Within r2SCAN+D3(BJ), KrF2 in P42/mnm (at 4 GPa) is found to have a volume of 16.9 A^3/atom.
TiSiO4 in I4_1/a (+1.5% uniaxial strain along [110]) was studied in revTPSS, where its theoretical direct gap E_g,dir equals 2.594 eV.